Relaxed structures from a DFT study of the ligand transfer F* + Hhfac → hfac* + HF, which hands hfac to a top Ca atom (originally bonded to 7 F) on CaF2(111)

They can include metastable forms and reference structures, such as a clean host or a free molecule. Learned potentials proposed many of the starting structures, and made any amorphous part.

A slab (C5Ca36F78H2O2), relaxed in r2SCAN+rVV10 with the first 24 atoms held:
123
Lattice="13.2681 0 0 6.634 11.4905 0 0 0 25" pbc="T T F"
F -0.001 0 6.001
F 6.634 0 6
F 3.317 1.915 6
F 9.951 1.915 6.002
F 6.633 3.83 6.001
F 13.267 3.83 6.002
F 3.317 5.744 6
F 9.951 5.745 6
F 6.634 7.66 6.001
F 13.268 7.66 6.001
F 9.951 9.575 6.001
F 16.585 9.576 6.002
Ca 2.211 -0.001 6.802
Ca 8.845 0 6.802
Ca 5.528 1.914 6.802
Ca 12.162 1.915 6.802
Ca 2.211 3.83 6.802
Ca 8.845 3.83 6.802
Ca 5.528 5.745 6.802
Ca 12.162 5.745 6.802
Ca 8.845 7.66 6.802
Ca 15.479 7.66 6.802
Ca 5.528 9.575 6.802
Ca 12.162 9.575 6.802
F 1.107 1.915 7.589
F 7.739 1.915 7.59
F 4.424 3.831 7.59
F 11.057 3.828 7.589
F 7.74 5.746 7.59
F 14.374 5.744 7.59
F 4.422 7.661 7.592
F 11.055 7.661 7.593
F 7.741 9.574 7.6
F 14.372 9.575 7.591
F 11.055 11.489 7.596
F 17.689 11.489 7.589
F 5.525 1.912 9.134
F 12.166 1.911 9.132
F 2.214 3.831 9.133
F 8.844 3.831 9.131
F 5.53 5.748 9.135
F 12.161 5.749 9.131
F 8.846 7.66 9.14
F 15.478 7.662 9.133
F 5.532 9.574 9.137
F 12.158 9.576 9.138
F 8.846 11.488 9.14
F 15.474 11.488 9.134
Ca 1.11 1.919 9.916
Ca 7.736 1.913 9.92
Ca 4.423 3.831 9.921
Ca 11.059 3.828 9.915
Ca 7.74 5.744 9.921
Ca 14.374 5.748 9.921
Ca 4.423 7.663 9.924
Ca 11.055 7.665 9.932
Ca 7.749 9.569 9.943
Ca 14.369 9.575 9.922
Ca 11.051 11.486 9.938
Ca 17.686 11.488 9.914
F 6.624 0 10.719
F 3.32 1.915 10.716
F 9.949 1.916 10.701
F 6.632 3.826 10.706
F 13.266 3.838 10.7
F 9.956 5.739 10.709
F 16.586 5.752 10.712
F 6.633 7.66 10.721
F 13.268 7.66 10.713
F 9.952 9.574 10.74
F 16.585 9.574 10.709
F 6.637 11.484 10.707
F 11.042 0.009 12.239
F 7.748 1.912 12.249
F 14.365 1.941 12.234
F 4.419 3.839 12.247
F 11.065 3.812 12.248
F 7.737 5.732 12.245
F 14.381 9.579 12.247
F 14.376 5.743 12.252
F 11.06 7.656 12.267
F 17.691 7.668 12.266
F 7.751 9.558 12.307
F 11.043 11.489 12.288
Ca 13.248 0.026 13.004
Ca 3.323 1.939 13.046
Ca 9.947 1.911 13.04
Ca 6.637 3.828 13.037
Ca 13.273 3.832 13.041
Ca 9.966 5.716 13.027
Ca 16.582 5.749 13.047
Ca 13.273 7.658 13.045
Ca 16.567 9.579 13.042
Ca 6.634 0.003 13.051
Ca 6.618 7.631 13.053
Ca 9.981 9.564 13.114
F 8.846 0.001 13.849
F 2.148 0.07 13.81
F 5.543 1.934 13.821
F 8.851 3.823 13.84
F 15.48 3.837 13.847
F 5.522 5.73 13.835
F 12.167 5.733 13.839
F 8.862 7.576 13.835
F 15.475 7.662 13.84
F 12.203 9.57 13.832
F 18.784 9.621 13.821
F 12.162 1.91 13.854
H 8.129 8.347 15.477
O 9.388 9.582 15.644
O 7.163 8.209 15.702
F 4 0.454 15.818
F 17.846 8.198 15.959
C 8.739 10.525 16.107
C 6.661 9.316 16.192
F 2.12 1.425 16.29
C 7.346 10.471 16.414
C 2.858 0.323 16.492
F 17.799 10.31 16.457
C 18.475 9.169 16.621
H 6.836 11.327 16.83
F 3.153 0.267 17.803
F 5.172 8.857 17.93

A slab (C5Ca36F78H2O2), relaxed in r2SCAN+rVV10 with the first 24 atoms held:
123
Lattice="13.2681 0 0 6.634 11.4905 0 0 0 25" pbc="T T F"
F -0.001 0 6.001
F 6.634 0 6
F 3.317 1.915 6
F 9.951 1.915 6.002
F 6.633 3.83 6.001
F 13.267 3.83 6.002
F 3.317 5.744 6
F 9.951 5.745 6
F 6.634 7.66 6.001
F 13.268 7.66 6.001
F 9.951 9.575 6.001
F 16.585 9.576 6.002
Ca 2.211 -0.001 6.802
Ca 8.845 0 6.802
Ca 5.528 1.914 6.802
Ca 12.162 1.915 6.802
Ca 2.211 3.83 6.802
Ca 8.845 3.83 6.802
Ca 5.528 5.745 6.802
Ca 12.162 5.745 6.802
Ca 8.845 7.66 6.802
Ca 15.479 7.66 6.802
Ca 5.528 9.575 6.802
Ca 12.162 9.575 6.802
F 4.422 0 7.592
F 1.106 1.914 7.592
F 7.74 1.916 7.592
F 4.422 3.829 7.591
F 11.055 3.831 7.595
F 7.741 5.745 7.593
F 14.373 5.745 7.589
F 4.422 7.661 7.593
F 11.055 7.659 7.592
F 7.74 9.575 7.592
F 14.374 9.576 7.59
F 17.69 11.489 7.593
F 8.847 0.003 9.135
F 5.529 1.914 9.134
F 12.161 1.915 9.135
F 2.211 3.828 9.134
F 8.845 3.831 9.138
F 5.53 5.746 9.134
F 12.16 5.744 9.137
F 8.842 7.659 9.136
F 15.48 7.66 9.135
F 5.529 9.576 9.137
F 12.161 9.575 9.134
F 8.845 11.488 9.135
Ca 11.058 0.001 9.927
Ca 1.106 1.912 9.922
Ca 7.74 1.917 9.923
Ca 4.424 3.827 9.921
Ca 11.054 3.832 9.932
Ca 7.739 5.745 9.929
Ca 14.376 5.738 9.915
Ca 11.047 7.658 9.921
Ca 17.69 7.663 9.928
Ca 7.739 9.575 9.926
Ca 14.379 9.582 9.917
Ca 11.056 11.488 9.926
F 0.001 0.003 10.715
F 6.633 0 10.711
F 3.318 1.913 10.712
F 9.953 1.918 10.718
F 6.63 3.83 10.714
F 13.266 3.822 10.712
F 3.324 5.743 10.707
F 9.948 5.746 10.726
F 6.631 7.66 10.718
F 13.266 7.663 10.691
F 9.95 9.573 10.718
F 16.586 9.577 10.718
F 14.382 5.733 12.234
F 14.376 9.582 12.249
F 4.422 -0.001 12.26
F 11.058 -0.001 12.259
F 1.116 1.915 12.259
F 7.736 1.915 12.251
F 4.415 3.823 12.257
F 11.058 3.838 12.274
F 7.735 5.743 12.261
F 11.053 7.662 12.257
F 17.683 7.662 12.266
F 7.74 9.579 12.256
Ca 6.641 0.008 13.044
Ca 3.32 1.909 13.049
Ca 9.951 1.917 13.049
Ca 6.631 3.828 13.046
Ca 13.276 3.815 13.043
Ca 3.322 5.734 13.035
Ca 6.629 7.66 13.049
Ca 13.262 7.673 12.979
Ca 6.636 11.487 13.047
Ca 9.937 5.747 13.076
Ca 9.946 9.57 13.059
Ca 16.589 9.587 13.065
F 8.846 0.009 13.839
F 5.527 1.914 13.848
F 12.167 1.908 13.836
F 8.83 3.819 13.835
F 5.521 5.74 13.841
F 12.209 5.76 13.794
F 15.448 7.642 13.796
F 8.83 7.662 13.833
F 5.535 9.578 13.841
F 12.169 9.588 13.84
F 2.213 0 13.852
F 15.476 3.838 13.871
F 10.497 5.247 15.845
F 16.509 9.002 15.874
F 12.402 4.215 16.045
O 11.738 7.62 16.017
H 12.906 8.776 15.958
O 13.89 8.973 16.062
C 12.423 6.613 16.218
F 16.641 6.855 16.206
C 14.481 7.826 16.274
C 13.844 6.622 16.355
C 11.688 5.278 16.453
H 14.404 5.713 16.511
C 15.973 7.965 16.534
F 11.474 5.133 17.771
F 16.171 8.188 17.843

A slab (C5Ca36F78H2O2), relaxed in r2SCAN+rVV10 with the first 24 atoms held:
123
Lattice="13.2681 0 0 6.634 11.4905 0 0 0 25" pbc="T T F"
F -0.001 0 6.001
F 6.634 0 6
F 3.317 1.915 6
F 9.951 1.915 6.002
F 6.633 3.83 6.001
F 13.267 3.83 6.002
F 3.317 5.744 6
F 9.951 5.745 6
F 6.634 7.66 6.001
F 13.268 7.66 6.001
F 9.951 9.575 6.001
F 16.585 9.576 6.002
Ca 2.211 -0.001 6.802
Ca 8.845 0 6.802
Ca 5.528 1.914 6.802
Ca 12.162 1.915 6.802
Ca 2.211 3.83 6.802
Ca 8.845 3.83 6.802
Ca 5.528 5.745 6.802
Ca 12.162 5.745 6.802
Ca 8.845 7.66 6.802
Ca 15.479 7.66 6.802
Ca 5.528 9.575 6.802
Ca 12.162 9.575 6.802
F 4.422 -0.001 7.594
F 11.055 0 7.591
F 1.106 1.915 7.589
F 7.74 1.915 7.592
F 4.423 3.83 7.592
F 11.056 3.83 7.593
F 7.74 5.745 7.592
F 14.374 5.745 7.591
F 4.422 7.66 7.591
F 11.056 7.661 7.593
F 7.741 9.574 7.592
F 14.372 9.575 7.591
F 8.84 0 9.135
F 5.529 1.913 9.136
F 12.161 1.916 9.135
F 2.213 3.831 9.133
F 8.843 3.83 9.136
F 5.53 5.746 9.135
F 12.16 5.746 9.134
F 8.847 7.657 9.136
F 15.48 7.661 9.134
F 5.529 9.574 9.134
F 12.16 9.575 9.137
F 8.848 11.489 9.136
Ca 11.047 0.001 9.918
Ca 1.11 1.921 9.915
Ca 7.738 1.915 9.928
Ca 4.425 3.832 9.922
Ca 11.054 3.828 9.928
Ca 7.739 5.744 9.926
Ca 14.374 5.747 9.921
Ca 4.424 7.661 9.927
Ca 11.057 7.66 9.929
Ca 7.746 9.567 9.922
Ca 14.371 9.574 9.924
Ca 11.055 11.486 9.933
F 6.629 0 10.719
F 3.324 1.917 10.713
F 9.948 1.914 10.719
F 6.631 3.828 10.715
F 13.266 3.837 10.708
F 3.318 5.746 10.711
F 9.952 5.741 10.717
F 6.636 7.66 10.718
F 13.268 7.656 10.713
F 9.951 9.572 10.727
F 16.584 9.575 10.711
F 6.633 11.487 10.69
F 11.049 0 12.249
F 14.378 1.928 12.233
F 14.375 9.571 12.25
F 7.74 1.916 12.26
F 4.418 3.839 12.259
F 11.058 3.82 12.267
F 7.735 5.742 12.255
F 14.383 5.742 12.257
F 4.422 7.658 12.258
F 11.06 7.658 12.26
F 7.74 9.572 12.258
F 11.047 11.488 12.275
Ca 3.326 1.929 13.042
Ca 6.635 3.832 13.049
Ca 13.274 3.839 13.037
Ca 3.32 5.75 13.049
Ca 9.951 5.741 13.047
Ca 13.27 7.658 13.046
Ca 16.573 9.577 13.045
Ca 19.894 11.481 12.979
Ca 9.94 1.912 13.068
Ca 6.64 7.657 13.059
Ca 9.955 9.561 13.08
Ca 13.265 11.489 13.051
F 2.174 0.035 13.799
F 5.531 1.922 13.837
F 12.196 1.897 13.805
F 8.84 3.835 13.845
F 12.169 5.742 13.841
F 8.851 7.644 13.831
F 15.479 7.659 13.849
F 12.181 9.567 13.834
F 18.777 9.57 13.835
F 15.471 11.485 13.841
F 15.474 3.824 13.869
F 5.527 5.746 13.852
F 10.093 10.232 15.818
F 10.482 2.083 15.886
H 19.089 10.553 15.927
O 7.419 10.115 15.989
F 3.406 0.899 16.089
O 18.434 11.308 16.051
C 7.948 11.207 16.214
C 12.502 0.895 16.286
F 12.275 3.252 16.279
C 0.594 0.941 16.371
H 1.102 1.877 16.546
C 9.47 11.23 16.457
C 11.637 2.113 16.567
F 9.697 11.071 17.77
F 11.323 2.138 17.871

A slab (C5Ca36F77HO2), relaxed in r2SCAN+rVV10 with the first 24 atoms held:
121
Lattice="13.2681 0 0 6.634 11.4905 0 0 0 25" pbc="T T F"
F -0.001 0 6.001
F 6.634 0 6
F 3.317 1.915 6
F 9.951 1.915 6.002
F 6.633 3.83 6.001
F 13.267 3.83 6.002
F 3.317 5.744 6
F 9.951 5.745 6
F 6.634 7.66 6.001
F 13.268 7.66 6.001
F 9.951 9.575 6.001
F 16.585 9.576 6.002
Ca 2.211 -0.001 6.802
Ca 8.845 0 6.802
Ca 5.528 1.914 6.802
Ca 12.162 1.915 6.802
Ca 2.211 3.83 6.802
Ca 8.845 3.83 6.802
Ca 5.528 5.745 6.802
Ca 12.162 5.745 6.802
Ca 8.845 7.66 6.802
Ca 15.479 7.66 6.802
Ca 5.528 9.575 6.802
Ca 12.162 9.575 6.802
F 11.055 0.002 7.589
F 1.107 1.908 7.588
F 7.741 1.916 7.591
F 4.421 3.826 7.588
F 11.062 3.841 7.608
F 7.733 5.743 7.589
F 14.368 5.744 7.595
F 11.059 7.656 7.596
F 17.686 7.658 7.587
F 7.739 9.572 7.587
F 14.379 9.585 7.594
F 11.059 11.487 7.589
F 8.862 0.032 9.149
F 5.534 1.907 9.132
F 12.155 1.926 9.132
F 2.208 3.825 9.131
F 8.858 3.83 9.133
F 5.507 5.741 9.133
F 8.844 7.655 9.132
F 15.474 7.657 9.132
F 12.163 9.57 9.132
F 18.788 9.575 9.128
F 8.854 11.47 9.132
F 12.164 5.749 9.158
Ca 11.064 0.015 9.924
Ca 1.112 1.895 9.908
Ca 7.749 1.929 9.924
Ca 4.417 3.823 9.922
Ca 7.721 5.741 9.91
Ca 14.369 5.74 9.932
Ca 11.055 7.653 9.934
Ca 17.672 7.656 9.921
Ca 7.738 9.566 9.921
Ca 14.38 9.586 9.915
Ca 11.063 11.472 9.922
Ca 11.073 3.862 9.96
F 6.644 0.006 10.704
F 3.328 1.893 10.695
F 6.638 3.822 10.692
F 13.283 3.789 10.723
F 9.908 5.739 10.727
F 16.555 5.733 10.737
F 6.61 7.659 10.692
F 13.282 7.684 10.713
F 9.958 9.543 10.74
F 16.585 9.588 10.7
F 19.893 11.487 10.688
F 9.995 1.993 10.776
F 11.054 0.016 12.247
F 1.137 1.839 12.234
F 4.447 3.812 12.228
F 7.66 5.737 12.239
F 17.642 7.659 12.245
F 7.713 9.588 12.226
F 14.388 9.597 12.243
F 7.754 1.92 12.251
F 14.285 5.741 12.257
F 11.101 7.578 12.259
F 11.078 11.449 12.25
F 11.175 4.038 12.43
Ca 6.656 0.01 13.033
Ca 3.363 1.852 13.024
Ca 6.603 3.821 13.036
Ca 6.555 7.668 13.018
Ca 13.302 7.714 13.044
Ca 16.584 9.601 13.035
Ca 6.642 11.457 13.035
Ca 9.969 1.948 13.077
Ca 13.399 3.714 13.063
Ca 16.553 5.724 13.09
Ca 9.789 5.807 13.075
Ca 9.949 9.538 13.093
F 2.312 3.722 13.75
F 8.863 0.026 13.846
F 5.545 1.894 13.836
F 12.183 1.887 13.824
F 8.815 3.838 13.829
F 5.485 5.741 13.84
F 8.695 7.697 13.753
F 15.459 7.696 13.823
F 12.212 9.575 13.82
F 18.768 9.579 13.832
F 8.86 11.453 13.839
O 13.454 5.368 14.742
O 11.163 6.741 14.77
F 16.03 5.686 15.805
C 13.658 5.939 15.833
C 11.598 7.195 15.846
F 10.213 9.139 15.792
C 12.839 6.905 16.428
C 14.931 5.485 16.574
C 10.627 8.129 16.597
F 14.866 4.175 16.835
F 9.537 7.448 16.969
H 13.122 7.358 17.364
F 15.137 6.131 17.725
F 11.161 8.691 17.685

A slab (C5Ca36F78H2O2), relaxed in r2SCAN+rVV10 with the first 24 atoms held:
123
Lattice="13.2681 0 0 6.634 11.4905 0 0 0 25" pbc="T T F"
F -0.001 0 6.001
F 6.634 0 6
F 3.317 1.915 6
F 9.951 1.915 6.002
F 6.633 3.83 6.001
F 13.267 3.83 6.002
F 3.317 5.744 6
F 9.951 5.745 6
F 6.634 7.66 6.001
F 13.268 7.66 6.001
F 9.951 9.575 6.001
F 16.585 9.576 6.002
Ca 2.211 -0.001 6.802
Ca 8.845 0 6.802
Ca 5.528 1.914 6.802
Ca 12.162 1.915 6.802
Ca 2.211 3.83 6.802
Ca 8.845 3.83 6.802
Ca 5.528 5.745 6.802
Ca 12.162 5.745 6.802
Ca 8.845 7.66 6.802
Ca 15.479 7.66 6.802
Ca 5.528 9.575 6.802
Ca 12.162 9.575 6.802
F 11.055 0.001 7.582
F 1.109 1.901 7.602
F 7.739 1.918 7.583
F 4.425 3.835 7.589
F 11.063 3.84 7.606
F 7.732 5.746 7.587
F 14.368 5.741 7.595
F 11.06 7.648 7.595
F 17.687 7.659 7.586
F 7.74 9.581 7.603
F 14.377 9.581 7.588
F 11.055 11.487 7.584
F 8.856 0.029 9.132
F 5.528 1.912 9.125
F 12.156 1.925 9.131
F 2.205 3.814 9.13
F 8.86 3.839 9.126
F 5.515 5.764 9.143
F 15.475 7.646 9.126
F 8.835 7.668 9.132
F 12.158 9.566 9.125
F 18.789 9.575 9.13
F 12.174 5.73 9.165
F 8.856 11.471 9.151
Ca 11.043 0.013 9.904
Ca 1.118 1.87 9.938
Ca 7.745 1.936 9.911
Ca 4.419 3.832 9.916
Ca 14.372 5.724 9.937
Ca 7.725 5.757 9.908
Ca 11.055 7.648 9.921
Ca 17.673 7.661 9.922
Ca 14.374 9.577 9.901
Ca 11.069 11.473 9.912
Ca 11.08 3.856 9.964
Ca 7.743 9.591 9.96
F 6.657 0.006 10.681
F 13.21 -0.001 10.698
F 3.33 1.91 10.702
F 6.643 3.834 10.674
F 9.906 5.747 10.708
F 16.547 5.724 10.734
F 6.632 7.714 10.742
F 13.285 7.669 10.699
F 9.96 9.532 10.741
F 16.573 9.574 10.683
F 9.983 1.998 10.758
F 13.314 3.732 10.758
F 10.95 0.006 12.225
F 7.741 1.931 12.226
F 4.479 3.832 12.22
F 7.663 5.752 12.228
F 11.112 7.578 12.236
F 17.631 7.634 12.231
F 14.367 9.581 12.219
F 11.104 11.451 12.201
F 14.267 5.721 12.266
F 7.782 9.744 12.345
F 1.191 1.694 12.357
F 11.182 4.068 12.393
Ca 6.653 0.008 13.027
Ca 3.45 1.881 13.024
Ca 6.618 3.846 13.028
Ca 6.559 7.684 13.047
Ca 13.295 7.691 13.031
Ca 16.526 9.569 13.021
Ca 9.91 1.959 13.06
Ca 13.414 3.67 13.082
Ca 16.559 5.724 13.091
Ca 9.801 5.805 13.053
Ca 10.031 9.508 13.1
Ca 19.696 11.459 13.065
F 2.339 3.716 13.712
F 8.722 7.699 13.724
F 8.823 0.02 13.843
F 5.596 1.914 13.827
F 12.079 1.931 13.755
F 8.812 3.853 13.815
F 5.5 5.756 13.845
F 15.44 7.679 13.816
F 18.676 9.531 13.782
F 12.242 9.564 13.812
F 9.474 11.468 14.226
O 11.254 6.701 14.702
O 13.512 5.273 14.79
H 8.347 11.484 14.876
F 0.736 0.007 15.161
F 16.089 5.706 15.774
C 13.713 5.896 15.85
C 11.638 7.126 15.815
F 10.237 9.055 15.791
C 12.868 6.857 16.422
C 15.015 5.517 16.586
C 10.615 8.005 16.559
F 9.514 7.29 16.823
F 14.997 4.224 16.919
H 13.127 7.322 17.359
F 15.232 6.235 17.69
F 11.077 8.504 17.707
